Calculations on a large single-layer 2D island on the (0001) terrace of Co (cobalt) [P6_3/mmc, #194] (unreconstructed, Wulff shape at 0 K from the close-packed steps (A and B in turn) and the open step along [1-100]) with GGA-PBEsol (remark: the same calculation in r2SCAN+rVV10 missed its lab check) yield a greatest island width divided by narrowest island width of 1.11, a fraction of the island perimeter formed by the alternating close-packed A and B steps of 84 % and a total length of open steps running along [1-100], normalised to the island perimeter of 16 %.
Calculations on a large single-layer 2D island on the (110) terrace of Mo (molybdenum) [Im-3m, #229] (unreconstructed, Wulff shape at 0 K from the step along [1-10], the step along [1-11] and the step along [001]) with GGA-PBEsol (remark: the same calculation in r2SCAN+rVV10 missed its lab check) yield a greatest island width divided by narrowest island width of 1.32, a fraction of the island perimeter made up of steps along [1-10] of 9 %, a fraction of the island perimeter made up of steps along [1-11] of 73 % and a fraction of the island perimeter made up of steps along [001] of 17 %.